Computed values

Crystal & Space group & System & Functional & Remark & Result \\
\hline
Cs$_2$ScCl$_5$ & P4/mmm & Se-on-Cl substitution (6-fold site), substitution level 1/20 & GGA-PBEsol & - & substitution energy E$_{sub}$ 3.2 eV \\
In7GaSe4S4 & P1 & Br substituting for Se (site 1 of 4), 1 in 8 & r2SCAN+D3(BJ) & doubtful: the moment doesn't fit the electron count, so bands are partly filled on this k-mesh & total magnetic moment per cell 0.778 Bohr magnetons; highest spin moment of any atom 0.061 Bohr magnetons \\